{"compound": "hexagonal diamond (carbon)", "system": "at 4 GPa", "method": "PBEsol", "change in cell volume [%]": -0.869}
{"compound": "tetragonal CuAgCl₂", "space_group": "P-4m2", "system": "at 1 GPa", "method": "PBEsol", "change in cell volume [%]": -2.257}
{"compound": "rhombohedral Sc₃In₂N₅", "space_group": "R-3m", "system": "at 8 GPa", "method": "PBEsol", "change in cell volume [%]": -3.629}
{"compound": "PbZnTe2", "space_group": "P-6m2", "system": "at 0.5 GPa", "method": "PBE+D3(BJ)", "change in cell volume [%]": -2.862}
{"compound": "hexagonal YAgO₃", "space_group": "P6₃cm", "system": "at 16 GPa", "method": "PBE", "change in cell volume [%]": -9.318}
{"compound": "trigonal tellurium", "space_group": "P3₁21", "system": "at 3 GPa", "method": "PBE+D3(BJ)", "change in cell volume [%]": -6.380}
{"compound": "trigonal GaB₂N₂P", "space_group": "P3m1", "system": "at 5 GPa", "method": "LDA", "change in cell volume [%]": -2.252}
{"compound": "rhombohedral SrAl₂ZrO₆", "space_group": "R32", "system": "at 6 GPa", "method": "PBE", "change in cell volume [%]": -3.237}
{"compound": "tetragonal PbHfO₂S", "space_group": "P4/mmm", "system": "at 5 GPa", "method": "PBE", "change in cell volume [%]": -4.041}
{"compound": "LaSi2TaO8", "space_group": "I-4m2", "system": "at 7.5 GPa", "method": "PBEsol", "change in cell volume [%]": -3.522}
{"compound": "rhombohedral TaNb₃N₄", "space_group": "R-3m", "system": "at 2.5 GPa", "method": "r²SCAN", "change in cell volume [%]": -0.746}
{"compound": "Cs2Se", "space_group": "P63/mmc", "system": "at 2 GPa", "method": "PBE", "change in cell volume [%]": -11.42}
{"compound": "TaSbO5", "space_group": "I4mm", "system": "at 3 GPa", "method": "PBE", "change in cell volume [%]": -2.492}
{"compound": "LaLuO3", "space_group": "P3m1", "system": "at 8 GPa", "method": "PBE", "change in cell volume [%]": -5.751}
{"compound": "tetragonal Sr₂TiSnO₆", "space_group": "P4/mmm", "system": "at 4 GPa", "method": "PBEsol", "change in cell volume [%]": -2.210}
{"compound": "tetragonal CuO (copper(II) oxide)", "space_group": "P4₂/mmc", "system": "at 6 GPa", "method": "PBE", "change in cell volume [%]": -3.817}
{"compound": "tetragonal HfZr₂Nb₂N₅", "space_group": "I4mm", "system": "at 10 GPa", "method": "PBEsol", "change in cell volume [%]": -3.119}
{"compound": "In2B3N3As2", "space_group": "R3m", "system": "at 4.5 GPa", "method": "r2SCAN+rVV10", "change in cell volume [%]": -4.703}
{"compound": "tetragonal Pb₂TiNbO₆", "space_group": "P4/mmm", "system": "at 15 GPa", "method": "PBE", "change in cell volume [%]": -7.126}
{"compound": "tetragonal Y₂CoAl₈", "space_group": "P4/mmm", "system": "at 15 GPa", "method": "PBE", "change in cell volume [%]": -12.40}
{"compound": "hexagonal Rb₅AgTe₃", "space_group": "P-62m", "system": "at 2 GPa", "method": "r²SCAN", "change in cell volume [%]": -16.00}
{"compound": "hexagonal CuFeP", "space_group": "P-62m", "system": "at 6 GPa", "method": "PBE", "change in cell volume [%]": -3.732}
{"compound": "tetragonal ZrWO₅", "space_group": "I4mm", "system": "at 2.5 GPa", "method": "LDA", "change in cell volume [%]": -1.836}
{"compound": "ScInO3", "space_group": "R3c", "system": "at 9 GPa", "method": "PBEsol", "change in cell volume [%]": -4.641}
{"compound": "D023 HfAl3", "space_group": "I4/mmm", "system": "at 10 GPa", "method": "r²SCAN", "change in cell volume [%]": -7.194}
{"compound": "natisite-type Li₂TiGeO₅", "system": "at 15 GPa", "method": "PBEsol", "change in cell volume [%]": -11.24}
{"compound": "Mg2SiO4", "space_group": "I4/mmm", "system": "at 5 GPa", "method": "PBE", "change in cell volume [%]": -2.570}
{"compound": "tetragonal NbTiCSi", "space_group": "P4/mmm", "system": "at 4.5 GPa", "method": "PBE", "change in cell volume [%]": -2.372}
{"compound": "Ge2SSe", "space_group": "R-3m", "system": "at 1 GPa", "method": "PBEsol", "change in cell volume [%]": -1.374}
{"compound": "trigonal Y₂CdSe₄", "space_group": "P3m1", "system": "at 1 GPa", "method": "PBEsol", "change in cell volume [%]": -2.185}
{"compound": "trigonal Na₂CoGaO₄", "space_group": "P-3m1", "system": "at 5 GPa", "method": "PBE", "change in cell volume [%]": -3.590}
{"compound": "tetragonal LaYGa₂O₆", "space_group": "P4/mmm", "system": "at 6 GPa", "method": "PBEsol", "change in cell volume [%]": -2.811}